DFT results

ZrO₂ (polar orthorhombic Pca2₁) doped with Y on 6.25% of the cation sublattice and charge-balanced by vacancies on 1.56% of O sites, (001) epitaxial film, biaxial strain of -2%, alloy modelled by one Zr₃₀Y₂O₆₃ SQS, spatially uniform switching by oxygen transit through the metal planes, via Pbcm by DFT (r2SCAN) (remark: not checked against measurements) => energy barrier to polarisation reversal, ΔEb 130.8 meV per formula unit, ΔE between final and initial polarization states, E_final − E_initial, with dopants kept on their original sites 2.2 meV per formula unit, c-axis spontaneous polarization, half the polarization change on switching 66.4 μC/cm²
Gd,Ta-codoped polar orthorhombic Hf₀.₅Zr₀.₅O₂ (Pca2₁) with 12.5% Gd and 12.5% Ta on the cation sites, zero stress, single Hf₁₂Zr₁₂Gd₄Ta₄O₆₄ SQS, homogeneous polarization switching via the tetragonal phase by DFT (LDA) (remark: not checked against measurements) => energy barrier to polarisation reversal, ΔEb 37.2 meV per formula unit, ΔE between final and initial polarization states, E_final − E_initial, with dopants kept on their original sites -4.1 meV per formula unit, c-axis spontaneous polarization, half the polarization change on switching 55.4 μC/cm²
Ca,W-codoped polar orthorhombic Hf₀.₅Zr₀.₅O₂ (Pca2₁) with 6.25% Ca and 6.25% W on the cation sites, all stresses relaxed to zero, one SQS model Hf₁₄Zr₁₄Ca₂W₂O₆₄, homogeneous (not domain-wall) switching with polar and spacer layers swapped by DFT (LDA) (remark: not checked against measurements) => energy barrier to polarisation reversal, ΔEb 38.9 meV per formula unit, ΔE between final and initial polarization states, E_final − E_initial, with dopants kept on their original sites -3.8 meV per formula unit, c-axis spontaneous polarization, half the polarization change on switching 56.2 μC/cm²
wurtzite AlN with In on 33.3% of the cation sites, (0001) film at +3% biaxial strain, one quasi-random Al32In16N48 cell, lowest unconstrained path found for polarization reversal in 48 formula units by DFT (PBEsol) (remark: not checked against measurements) => energy barrier to polarisation reversal, ΔEb 78.7 meV per formula unit
polar orthorhombic (Pca21) ZrO2, (111) film at +3% biaxial strain, uniform polarization reversal with oxygen crossing the cation planes, through Pbcm by HSE06 on r2SCAN+rVV10 geometries (remark: not checked against measurements) => energy barrier to polarisation reversal, ΔEb 196.5 meV per formula unit
Gd,Ta-codoped polar orthorhombic ZrO₂ (Pca2₁) with 12.5% Gd and 12.5% Ta on the cation sites, zero pressure, single Zr₂₄Gd₄Ta₄O₆₄ SQS realization, uniform (no nucleation or domain walls) switching via Pbcm with through-plane O displacement past the cations by r2SCAN+rVV10 (remark: not checked against measurements) => energy barrier to polarisation reversal, ΔEb 116.9 meV per formula unit, ΔE between final and initial polarization states, E_final − E_initial, with dopants kept on their original sites 0.5 meV per formula unit, c-axis spontaneous polarization, half the polarization change on switching 66.8 μC/cm²
polar orthorhombic (Pca21) HfO₂ with Si on 6.25% of the cation sites, Hf₃₀Si₂O₆₄ SQS (one configuration), (111) film strained biaxially by +1%, collective polarization reversal, o-t-o path by DFT (PBEsol) (remark: not checked against measurements; the tetragonal structure is distorted) => energy barrier to polarisation reversal, ΔEb 22.8 meV per formula unit, ΔE between final and initial polarization states, E_final − E_initial, with dopants kept on their original sites 8.8 meV per formula unit, c-axis spontaneous polarization, half the polarization change on switching 36.9 μC/cm²
Hf₀.₅Zr₀.₅O₂ (polar orthorhombic Pca2₁) doped with Be on 6.25% of the cation sublattice and charge-balanced by vacancies on 3.12% of O sites, zero pressure, single Hf₁₅Zr₁₅Be₂O₆₂ SQS realization, uniform (no nucleation or domain walls) switching via Pbcm with through-plane O displacement past the cations by DFT (r2SCAN) (remark: not checked against measurements) => energy barrier to polarisation reversal, ΔEb 189.6 meV per formula unit, ΔE between final and initial polarization states, E_final − E_initial, with dopants kept on their original sites 51.8 meV per formula unit, c-axis spontaneous polarization, half the polarization change on switching 69.1 μC/cm²